DFT results

crystal	space group	system	theory	result	measured
W2Nb2CN3	Amm2	-	r²SCAN	density 11.94 g/cm^3; mean nearest-neighbour distance 2.196 Å; cell parameter a 2.846 Å; unit-cell edge length b 5.847 Å; lattice constant c 10.15 Å; mean distance between the tungsten site and the 6 closest atoms 2.193 Å	-
Ti3Zn6Si2Ge	C2/m	-	r²SCAN	density 6.463 g/cm^3; mean nearest-neighbour distance 2.661 Å; cell parameter a 9.605 Å; unit-cell edge length b 5.340 Å; lattice constant c 6.667 Å; β (conventional cell) 92.81 deg	-
InGaSb2	Cm	-	r²SCAN	density 5.565 g/cm^3; mean nearest-neighbour distance 2.703 Å; cell parameter a 16.70 Å; unit-cell edge length b 4.465 Å; lattice constant c 10.69 Å; β (conventional cell) 105.8 deg	-
Na3In2GaO6	C2/m	-	r²SCAN	density 5.385 g/cm^3; mean nearest-neighbour distance 2.176 Å; cell parameter a 5.406 Å; unit-cell edge length b 9.364 Å; lattice constant c 5.657 Å; β (conventional cell) 90.01 deg	-
RbBa2O6At	R-3	-	r²SCAN	density 6.008 g/cm^3; mean nearest-neighbour distance 2.203 Å; cell parameter a 6.531 Å; lattice constant c 14.95 Å; mean distance between the barium site and the 6 closest atoms 2.798 Å	-
In2GaB6	R-3m	-	r²SCAN	density 6.119 g/cm^3; mean nearest-neighbour distance 2.076 Å; cell parameter a 5.401 Å; lattice constant c 11.74 Å; mean distance between the indium site and the 12 closest atoms 2.660 Å	-
ZrHfS3Te	P3m1	-	r2SCAN+rVV10	density 5.482 g/cm^3; mean nearest-neighbour distance 2.610 Å; cell parameter a 3.725 Å; lattice constant c 12.44 Å; mean distance between the hafnium site and the 6 closest atoms 2.564 Å	-
NaAlSe2S	Cm	-	r²SCAN	density 3.353 g/cm^3; mean nearest-neighbour distance 2.429 Å; cell parameter a 8.408 Å; unit-cell edge length b 8.327 Å; lattice constant c 3.807 Å; β (conventional cell) 116.9 deg	-
2H-WS2	P63/mmc	-	r2SCAN+rVV10	density 7.575 g/cm^3; mean nearest-neighbour distance 2.407 Å; cell parameter a 3.170 Å; lattice constant c 12.49 Å; mean distance between the sulfur site and the 3 closest atoms 2.407 Å	density = 7.733 g/cm³ (tungstenite, hexagonal, 299 K, X-ray cell volume), a = 3.15, c = 12.3 Å (C7)
Sc6PtAl2	P-62m	-	r²SCAN	density 4.439 g/cm^3; mean nearest-neighbour distance 2.884 Å; cell parameter a 8.022 Å; lattice constant c 3.483 Å; average distance from the Sc site to the atoms in its nearest-neighbour shell 3.199 Å	-
In2SMoO8	Cmmm	-	r²SCAN	density 6.112 g/cm^3; mean nearest-neighbour distance 1.824 Å; cell parameter a 6.496 Å; unit-cell edge length b 6.679 Å; lattice constant c 6.081 Å; mean distance between the sulfur site and the 6 closest atoms 1.729 Å	-
YLuO3	Pnma	-	r²SCAN	density 7.688 g/cm^3; mean nearest-neighbour distance 2.193 Å; cell parameter a 5.854 Å; unit-cell edge length b 8.254 Å; lattice constant c 5.576 Å; mean distance between the lutetium site and the 6 closest atoms 2.206 Å	-
SrMgSn3	I-4m2	-	r²SCAN	density 5.214 g/cm^3; mean nearest-neighbour distance 3.149 Å; cell parameter a 4.624 Å; lattice constant c 13.95 Å; average distance from the Sn site to the atoms in its nearest-neighbour shell 3.035 Å	-
CdZn3Si2O8	R-3m	-	r²SCAN	density 5.734 g/cm^3; mean nearest-neighbour distance 1.799 Å; cell parameter a 5.897 Å; lattice constant c 14.21 Å; mean distance between the silicon site and the 4 closest atoms 1.661 Å	-
Cd4SSe3	P-43m	-	r²SCAN	density 5.325 g/cm^3; mean nearest-neighbour distance 2.599 Å; cell parameter a 6.074 Å; mean distance between the cadmium site and the 4 closest atoms 2.631 Å	-
La5LuIn2N2	I4/mmm	-	r²SCAN	density 7.192 g/cm^3; mean nearest-neighbour distance 2.694 Å; cell parameter a 7.249 Å; lattice constant c 9.904 Å; mean distance between the lutetium site and the 2 closest atoms 2.291 Å	-
LaCu2SnGe	I4mm	-	r²SCAN	density 7.638 g/cm^3; mean nearest-neighbour distance 2.645 Å; cell parameter a 4.341 Å; lattice constant c 10.55 Å; mean distance between the copper site and the 4 closest atoms 2.522 Å	-
ordered Sn0.375Ge0.625	Cm	-	r²SCAN	density 5.479 g/cm^3; mean nearest-neighbour distance 2.561 Å; cell parameter a 15.80 Å; unit-cell edge length b 4.240 Å; lattice constant c 7.347 Å; β (conventional cell) 117.6 deg	-
Ag2LaZn3	P6/mmm	-	r²SCAN	density 7.942 g/cm^3; mean nearest-neighbour distance 2.799 Å; cell parameter a 5.449 Å; lattice constant c 4.479 Å; mean distance between the silver site and the 6 closest atoms 2.737 Å	-
KLaPbF6	P3	-	r²SCAN	density 5.931 g/cm^3; mean nearest-neighbour distance 2.485 Å; cell parameter a 6.517 Å; lattice constant c 3.800 Å; mean distance between the potassium site and the 9 closest atoms 2.789 Å	-
Hf2AgCu	P4mm	-	r²SCAN	density 12.18 g/cm^3; mean nearest-neighbour distance 2.791 Å; cell parameter a 3.339 Å; lattice constant c 6.464 Å; mean distance between the hafnium site and the 14 closest atoms 3.096 Å	-
Cs2TeI3Cl3	Fmm2	-	r²SCAN	density 3.995 g/cm^3; mean nearest-neighbour distance 2.999 Å; cell parameter a 11.22 Å; unit-cell edge length b 11.25 Å; lattice constant c 11.60 Å; nearest-neighbor distance averaged over I atoms 2.946 Å	-
Au4In7Sn	P-43m	-	r²SCAN	density 9.959 g/cm^3; mean nearest-neighbour distance 2.846 Å; cell parameter a 6.582 Å; mean distance between the tin site and the 4 closest atoms 2.864 Å	-
MgTlInSnS4	I222	-	HSE	density 4.774 g/cm^3; mean nearest-neighbour distance 2.632 Å; cell parameter a 6.535 Å; unit-cell edge length b 7.921 Å; lattice constant c 7.936 Å; mean interatomic distance between thallium and its 10 nearest neighbouring atoms 3.365 Å	-
MgY2O4	Cmce	-	HSE	density 5.183 g/cm^3; mean nearest-neighbour distance 2.058 Å; cell parameter a 5.346 Å; unit-cell edge length b 11.53 Å; lattice constant c 5.532 Å; mean distance between the yttrium site and the 8 closest atoms 2.497 Å	-
BaGeSb	P-6m2	-	r²SCAN	density 5.526 g/cm^3; mean nearest-neighbour distance 3.112 Å; cell parameter a 4.868 Å; lattice constant c 4.857 Å; mean distance between the antimony site and the 3 closest atoms 2.811 Å	-
LaAgCdSb2	P3m1	-	r²SCAN	density 6.966 g/cm^3; mean nearest-neighbour distance 2.924 Å; cell parameter a 4.690 Å; lattice constant c 7.542 Å; mean distance between the antimony site and the 7 closest atoms 3.050 Å	-
MgZn2Se2Te	P3m1	-	r²SCAN	density 4.700 g/cm^3; mean nearest-neighbour distance 2.522 Å; cell parameter a 4.166 Å; lattice constant c 10.36 Å; mean distance between the magnesium site and the 4 closest atoms 2.660 Å	-
Cu3Y2AlO6	C2/m	-	HSE	density 5.086 g/cm^3; mean nearest-neighbour distance 1.916 Å; cell parameter a 5.716 Å; unit-cell edge length b 9.915 Å; lattice constant c 5.981 Å; β (conventional cell) 108.8 deg	-
La4LuSc3O12	P-1	-	HSE	density 6.448 g/cm^3; mean nearest-neighbour distance 2.160 Å; cell parameter a 5.696 Å; unit-cell edge length b 5.851 Å; lattice constant c 8.171 Å; mean interatomic distance between lutetium and its 6 nearest neighbouring atoms 2.192 Å	-
YMg2Si2	C2/m	-	GGA-PBEsol	density 3.263 g/cm^3; mean nearest-neighbour distance 2.634 Å; cell parameter a 5.849 Å; unit-cell edge length b 5.851 Å; lattice constant c 6.450 Å; β (conventional cell) 116.7 deg	-
GaAl3As4	P-43m	-1.5% biaxial strain in the (001) plane	r²SCAN	density 4.160 g/cm^3; mean nearest-neighbour distance 2.443 Å; shortest Ga–neighbor distance in the first coordination shell 2.449 Å; longest Ga bond length in the first coordination shell 2.449 Å; strain perpendicular to the (001) plane 1.392 %	-